Simulation summary

Task: estimate the DFT (r2SCAN) result for Rb2NaMnH6 in P-3m1.
Answer: net moment 0.20 μB/atom

Q: What does DFT (r2SCAN) give for a neutral gold-on-zirconium antisite defect (AuZr) (14-fold site) in Zr₃AuC in Cmcm (30-atom cell)?
A: The largest shift of a host atom is 0.092 Å.